First-principles data

The neutral In vacancy in InNiCoSb [Pmma] (32-atom supercell) was studied in r2SCAN+rVV10, where its DOS within ~0.4 eV of EF equals 0.550 states/eV per atom, its spin polarisation in the vicinity of the Fermi level equals -17.59 %, its total magnetization of the cell equals 9.717 μ_B and its largest atomic spin magnetic moment equals 1.540 μ_B. An O substitutional on B in CrB-type NiB (doped with 12.5% oxygen) was studied in vdW-DF-cx+U, where its DOS within ~0.4 eV of EF equals 0.312 states/eV per atom. Within LDA (VWN), Hf2Si [I4/mcm] is found to have a DOS within ~0.4 eV of EF of 0.480 states/eV per atom. TaMo2CN2 [P-6m2] was studied in DFT-PBEsol, where its DOS within ~0.4 eV of EF equals 0.303 states/eV per atom. Within DFT-r2SCAN, Al3Zn4CuLa2 [P-4m2] is found to have a DOS within ~0.4 eV of EF of 0.457 states/eV per atom. Within r2SCAN-L, SnAuSb [R3] is found to have a DOS within ~0.4 eV of EF of 0.471 states/eV per atom. Sc4P3Te [P63/mmc] was studied in DFT-HSE06, where its DOS within ~0.4 eV of EF equals 0.214 states/eV per atom. A Sn substitutional on Sb in ScYSb2 [R-3m] (1-in-14 replacement) was studied in SCAN+rVV10, where its DOS within ~0.4 eV of EF equals 0.211 states/eV per atom. Fe substituting for Mo (next to 6 Al and 8 Mo) in Mo4Al3 [I4/mmm] (1 in 20) was studied in SG4, where its DOS within ~0.4 eV of EF equals 0.570 states/eV per atom. Within DFT-r2SCAN, the neutral Sn vacancy in Sn2GaY6 [P-62m] (27-atom supercell) is found to have a DOS within ~0.4 eV of EF of 1.239 states/eV per atom. Ta3Ru2Al [P4/mmm] was studied in SOGGA, where its DOS within ~0.4 eV of EF equals 0.712 states/eV per atom. Within HSE12s, Ba2IrO4 [I4/mmm] is found to have a DOS within ~0.4 eV of EF of 0.387 states/eV per atom. Within WC, neutral antisite In on the Sc sublattice (next to 2 In and 10 Sc) in InSc7 [Fm-3m] (32-atom supercell) is found to have a DOS within ~0.4 eV of EF of 1.589 states/eV per atom. Within HSE03, neutral antisite As on the Pt sublattice (next to 1 As) in Pt8Ba2As [Cm] (33-atom supercell) is found to have a DOS within ~0.4 eV of EF of 0.431 states/eV per atom. Within DFT-r2SCAN, Nb9SeS8 [Cc] (middle pair) is found to have a DOS within ~0.4 eV of EF of 0.588 states/eV per atom and a pairwise interaction energy ΔE_int (positive = repulsive) of 0.032 eV. Within DFT-PBEsol, Ir substituting for Co in CoPdGe4 [R-3m] (1 in 4) is found to have a DOS within ~0.4 eV of EF of 0.375 states/eV per atom. Within r2SCAN+SOC, the neutral Au vacancy in AgAuPdLa [R3m] (32-atom supercell) is found to have a DOS within ~0.4 eV of EF of 0.408 states/eV per atom. GaAl4Ni18Si [I4/mmm] was studied in DFT-PBEsol, where its DOS within ~0.4 eV of EF equals 0.943 states/eV per atom, its spin polarisation in the vicinity of the Fermi level equals -20.35 %, its largest atomic spin magnetic moment equals 0.216 μ_B and its alloy formation enthalpy from the P4/mmm parent compounds Ni9Al2Si and Ni9Al2Ga equals 0.338 meV per atom. Neutral interstitial Ge in SnGe7 [C2/m] (32-atom supercell) was studied in DFT-HSE06, where its DOS within ~0.4 eV of EF equals 0.081 states/eV per atom. An As substitutional on S (site 1 of 6) in MoWNbS6 [P3m1] (1-in-24 replacement) was studied in rVV10, where its DOS within ~0.4 eV of EF equals 0.293 states/eV per atom. Within r2SCAN+D3(BJ), a Nb substitutional on Ta in Pt2TaSe6 [P-3m1] (1-in-4 replacement) is found to have a DOS within ~0.4 eV of EF of 0.244 states/eV per atom. ZnLaAsN [P63mc] was studied in DFT-HSE06, where its DOS within ~0.4 eV of EF equals 0.659 states/eV per atom. A Pb substitutional on Nb in 1T-NbSe2 [P-3m1] (doped with 11.1% lead) was studied in DFT (LDA) (remark: doubtful: a reported test of magnetic order or of stability may not show what is said of it), where its DOS within ~0.4 eV of EF equals 0.442 states/eV per atom. The neutral Pt vacancy (site 4 of 4) in Pt4SSe4Te3 [Pm] (24-atom supercell) was studied in rev-vdW-DF2, where its DOS within ~0.4 eV of EF equals 0.368 states/eV per atom. A Pb substitutional on Sb in CuAgSb [P4/nmm] (1-in-8 replacement) was studied in r2SCAN+SOC, where its DOS within ~0.4 eV of EF equals 0.310 states/eV per atom. Within DFT-PBEsol, a Hg substitutional on Zn in Zn2AgAu2Ca [P-3m1] (1-in-12 replacement) is found to have a DOS within ~0.4 eV of EF of 0.353 states/eV per atom. Within DFT-r2SCAN, a Ni substitutional on Cu in GaCuHf4C2 [P-6m2] (1-in-4 replacement) is found to have a DOS within ~0.4 eV of EF of 0.428 states/eV per atom. Al8Au4CaSi [P4mm] was studied in DFT-r2SCAN, where its DOS within ~0.4 eV of EF equals 0.256 states/eV per atom. Within DFT (LDA), Ta3S2 [I4/mmm] is found to have a DOS within ~0.4 eV of EF of 0.522 states/eV per atom. Neutral antisite Ir on the Zn sublattice in Ga3ZnIr4Ca2 [P-4m2] (40-atom supercell) was studied in vdW-DF-cx, where its DOS within ~0.4 eV of EF equals 0.487 states/eV per atom. Y4SbBi3 [P2/c] was studied in HISS, where its DOS within ~0.4 eV of EF equals 0.082 states/eV per atom. Within HISS, a neutral H interstitial in ZnAgAu6Sr2 [C2/m] (30-atom supercell) is found to have a DOS within ~0.4 eV of EF of 0.274 states/eV per atom.